Calculated properties

[harmonic transition-state theory on r²SCAN+rVV10//rev-vdW-DF2] splitting of CH3C(C)CH* into CH3CC* + CH* on the mixed aluminum/ruthenium-terminated RuAl(110) surface (remark: the same calculation in rev-vdW-DF2 missed its lab check on barriers; the slab's lower magnetic state isn't used): log10 kf(200 °C) in s⁻¹ = 5.7, log10 kf(300 °C) in s⁻¹ = 7.0, log10 kf(400 °C) in s⁻¹ = 8.0, log₁₀(k_−1/s⁻¹), reverse step, per site with θ = 1 for each reacting adsorbate, T = 300 °C = 2.2